With r2SCAN+rVV10, we obtain for the ligand transfer O* + Hacac → O-H* + acac*, which hands acac to a top Ti atom (originally bonded to 5 O) on bare anatase TiO<sub>2</sub>(101) surface (in-plane supercell area: 1.55 nm2) a r(O-Ti) at the TS, bond formed of 2.49 Å, a r(H-O) at the TS, bond formed of 1.26 Å, a H-O separation at the saddle point (bond broken in the reaction) of 1.19 Å and a lower limit of the imaginary vibrational frequency at the transition state of 863 cm⁻¹.